| Crystal | Space group | Theory | Calculated least direct gap [eV] |
|---|---|---|---|
| Ba1 Br1 N3 | P2_1/m, No. 11 | HSE06 | 5.22 |
| lithium calcium antimonide LiCaSb | Pnma, No. 62 | HSE06 | 1.21 |